DFT results

With DFT (r2SCAN), we obtain for InYBa2O5 in Cmc2_1, No. 36 (calculated at 300 K) a frequency below which heat is carried (50%) of 57 cm-1 and a frequency below which heat is carried (90%) of 168 cm-1.
Calculations on MnCu2YSr2O7 in Ima2, No. 46 with r2SCAN+U and PBEsol+U yield an elastic constant (C11) of 197 GPa, an elastic constant (C12) of 69.0 GPa, an elastic constant (C13) of 65.5 GPa, an elastic constant (C22) of 251 GPa, an elastic constant (C23) of 92.5 GPa and an elastic constant (C33) of 258 GPa.
Calculations on PdGeSeS2 in C2/m (at 300 K) with r2SCAN+rVV10 yield a frequency below which heat is carried in 100 nm grains (50%) of 70 cm-1 and a frequency below which heat is carried in 100 nm grains (90%) of 135 cm-1.
Calculations on YbAgO2 in R-3m with r2SCAN and HSE06 yield a strongest infrared line of 319 cm-1, a strongest infrared line's intensity of 1360 km/mol, a total infrared intensity of 2094 km/mol and a highest polar longitudinal frequency of 635 cm-1.
With r2SCAN+U, we obtain for α-FeSO4 a percent change of axes for 1 percent of volume (a) of 0.05, a percent change of axes for 1 percent of volume (b) of 0.37 and a percent change of axes for 1 percent of volume (c) of 0.59.
With DFT (r2SCAN), we obtain for PdAg2O2 in Immm, No. 71 (calculated at 300 K) a lattice thermal conductivity of 4.7 W/(m K), an isotopically pure lattice thermal conductivity of 4.8 W/(m K), a lattice thermal conductivity in 100 nm grains of 4.4 W/(m K), a lattice thermal diffusivity of 1.8 mm²/s, an isochoric heat capacity of 2.67 MJ/(m³ K) and a heat capacity weighted anharmonic linewidth percent of frequency of 5.9.
With DFT (r2SCAN), we obtain for AuPdTeO6 in C2/c, No. 15 (calculated at 300 K) a frequency below which heat is carried in 100 nm grains (50%) of 77 cm-1 and a frequency below which heat is carried in 100 nm grains (90%) of 186 cm-1.
Calculations on electron transport in Bi2O2Te in I4/mmm, No. 139 with HSE06 + spin-orbit coupling yield a highest power factor over relaxation time (with a coefficient of at least 100 microvolt per K, 300 K) of 5.8 ×10¹⁰ W/(m K² s), a highest power factor over relaxation time (with a coefficient of at least 100 microvolt per K, 600 K) of 19 ×10¹⁰ W/(m K² s) and a highest power factor over relaxation time (with a coefficient of at least 100 microvolt per K, 900 K) of 33 ×10¹⁰ W/(m K² s).
With r2SCAN+rVV10, we obtain for CdSe in R3m a highest phonon frequency of 206 cm-1, a highest longitudinal phonon frequency at gamma of 206 cm-1, a mean phonon frequency of 124 cm-1, a Debye temperature of the mean phonon frequency of 237 K, a widest phonon gap of 30 cm-1 and a zero point energy of 23.0 meV/atom. Experiment gives CdSe (P63mc) a zone-centre LO phonon of 26.1 meV (bulk) and a Debye temperature of 181 K.
With DFT (r2SCAN), we obtain for LaMnSbO in P4/nmm (at 300 K) a median speed (heat carriers along the worst direction) of 1.8 km/s and a median lifetime (heat carriers along the worst direction) of 43 ps.
With r2SCAN+U, we obtain for FeLiRb2F6 in Fm-3m, No. 225 a magnetic moment of 0.00 μB/atom.
Calculations on Bi4Ni4Ti3 in I-42m, No. 121 with DFT (r2SCAN) (remark: signs depend on the cell's orientation) yield a piezoelectric strain coefficient (d14) of -10.3 pC/N and a piezoelectric strain coefficient (d36) of -9.8 pC/N.